{"formula": "ordered Mg0.5Zn0.5Te0.75Se0.25", "sg": "R3m", "xc": "PW91", "remark": "doubtful: it includes the strain energy of another functional's geometry", "ΔH_mix relative to MgZnSe2 (R3m) and MgZnTe2 (R3m) [meV per atom]": 42.52}